DFT results

[RPBE] Ru segregated to the Σ11 (113)[1-10] symmetric tilt GB in face-centred cubic Ir, solute coverage of 1.17 nm⁻² (remark: the same calculation in r2SCAN missed its lab check; the solute's site lies off the boundary plane): energy change on moving the solute from its most stable bulk Ir site to the most stable segregation site (negative if bound) = -0.01 eV